## NiFeS₄ (space group No. 14)
r2SCAN results
V_avg (vs. Li, lower cutoff 0.05 V): 1.94 V
gravimetric Li capacity (0.05 V lower cut-off): 883 mAh/g
ΔV/V (Li half-cell, discharged to 0.05 V): 142 %

## Ti₂S₃ (space group No. 12)
r2SCAN results
V_avg (vs. Li, lower cutoff 0.05 V): 0.90 V
gravimetric Li capacity (0.05 V lower cut-off): 838 mAh/g
ΔV/V (Li half-cell, discharged to 0.05 V): 97 %

## Cu4NiSe4 (space group I-42m)
r2SCAN results
V_avg (vs. Li, lower cutoff 0.05 V): 1.52 V
gravimetric Li capacity (0.05 V lower cut-off): 426 mAh/g
ΔV/V (Li half-cell, discharged to 0.05 V): 81 %

## TiWP₂ (space group No. 164)
r2SCAN results
V_avg (vs. Li, lower cutoff 0.05 V): 0.63 V
gravimetric Li capacity (0.05 V lower cut-off): 445 mAh/g
ΔV/V (Li half-cell, discharged to 0.05 V): 123 %